[r²SCAN+rVV10 with HSE06 band edges] orthorhombic BaB₂Se₆(001) grown on rhombohedral Ca₂PI(10-11): Ev(BaB₂Se₆) - Ev(Ca₂PI) = -1.58 eV, Ec(BaB₂Se₆) - Ec(Ca₂PI) = -1.31 eV
[r²SCAN+rVV10] film of tetragonal NiSi₃P₄(100) on monoclinic TaON(100): work of separation = 0.709 J/m², shortest interatomic distance across the interface = 1.80 Å, interface dipole barrier = -0.770 eV
[r²SCAN+rVV10 with HSE06 band edges] CaFI/WS₂ vdW heterojunction (remark: this method failed a lab check: barrier for holes): Ev(WS₂) - Ev(CaFI) = 1.19 eV
[r2SCAN meta-GGA] rock-salt zirconium mononitride (space group Fm-3m): density ρ = 7.25 g/cm³, E_hull (compound itself excluded from the hull) = 16 meV/atom, cohesive energy = 7.18 eV per atom, N(EF) = 0.32 per eV per atom [observed: density 7.3 g/cm³ (rocksalt, X-ray density), cohesive energy 7.48 eV per atom (NaCl type)]
[r²SCAN+rVV10 with HSE06 band edges] cubic ScS(100)/orthorhombic AgCu₂PS₄(010) interface (remark: this method failed a lab check: a barrier's change between two metals on one substrate): ΦBn = 0.961 eV, ΦBp = 1.53 eV
[r²SCAN+rVV10] P63/mmc WSe2(0001) on P-3m1 BaMg2As2(0001), fit 2: work of separation = 0.394 J/m², shortest interatomic distance across the interface = 2.85 Å, interface dipole barrier = 0.0263 eV
[r²SCAN+rVV10 with HSE06 band edges] hexagonal AuSn(10-11)/hexagonal CdS(10-10) interface (remark: this method failed a lab check: a barrier's change between two metals on one substrate): ΦBn = 0.720 eV, ΦBp = 1.47 eV
[r2SCAN meta-GGA] solid solution of oxygen in copper at a temperature of 450 K: intergranular segregation free energy = -0.882 eV, E_seg at the most stable site = -1.21 eV, solute relaxation volume = 11.5 Å³
[HSE06 + spin-orbit coupling] In₀.₀₆₂₅Al₀.₉₃₇₅N–Al₀.₈₁₂₅Ga₀.₁₈₇₅N heterointerface, pseudomorphic on GaN(0001) (remark: this method failed a lab check: barrier for holes): Ev(In₀.₀₆₂₅Al₀.₉₃₇₅N) - Ev(Al₀.₈₁₂₅Ga₀.₁₈₇₅N) = -0.0516 eV
[r²SCAN+rVV10] film of skutterudite IrAs₃(110) on tetragonal CuInSe₂(110): work of separation = 1.33 J/m², shortest interatomic distance across the interface = 2.42 Å, interface dipole barrier = -0.545 eV
[HSE06 + spin-orbit coupling] GaAs0.875P0.125/AlAs0.6875P0.3125 on AlAs0.6875P0.3125(110): Ec(AlAs₀.₆₈₇₅P₀.₃₁₂₅) - Ec(GaAs₀.₈₇₅P₀.₁₂₅) = -0.177 eV, Ev(GaAs₀.₈₇₅P₀.₁₂₅) - Ev(AlAs₀.₆₈₇₅P₀.₃₁₂₅) = 0.691 eV, computed band gap Eg of GaAs₀.₈₇₅P₀.₁₂₅ = 1.50 eV, computed band gap Eg of AlAs₀.₆₈₇₅P₀.₃₁₂₅ = 2.01 eV
[r²SCAN+rVV10] Fm-3m TiN(100) on I4/mmm Rb2HgO2(001), fit 2: shortest interatomic distance across the interface = 1.87 Å, interface dipole barrier = 2.39 eV
[dielectric-dependent PBE0] amorphous Pr0.5Zr0.5O1.07N0.46 on 4H-SiC (remark: a learned potential made the glass; 4f levels left out): computed Eg of the dielectric = 3.71 eV
[r²SCAN+rVV10] film of rhombohedral KDyS₂(10-14) on orthorhombic Sb₂Se₃(101): work of separation = 0.396 J/m², shortest interatomic distance across the interface = 2.80 Å, interface dipole barrier = -0.636 eV
[r²SCAN+rVV10] film of monoclinic Pd₇Se₂(100) on rhombohedral NaBiO₃(0001) (remark: this method failed a lab check: work of separation): work of separation = 0.720 J/m²
[r²SCAN+rVV10] film of tetragonal WSi₂(101) on tetragonal Nb₂₁S₈(100): work of separation = 3.23 J/m², shortest interatomic distance across the interface = 2.48 Å, Φ(WSi₂) − Φ(Nb₂₁S₈) = 1.27 eV